When the reaction O-Hf(C5H5)(NMe2)2* + MeOH → O-Hf(C5H5)(NMe2)(OMe)* + HNMe2 (co-reactant's ligand exchange; following O-H* + HfCp(NMe2)3 → O-Hf(C5H5)(NMe2)2* + HNMe2; the grafted Hf is bonded to one O of the surface) on α-cristobalite SiO2(101) with 4.9 single silanols per nm² (1.63 nm² cell) is calculated with transition-state theory on rev-vdW-DF2//r2SCAN+rVV10 (remark: r2SCAN+rVV10 missed its lab check on barriers; a higher saddle may lie on the way; a lower path may exist), the lg(k/s⁻¹), adsorbed state → TS, at 300 °C is 9.0 and the lg(k/s⁻¹), adsorbed state → TS, at 400 °C is 9.6.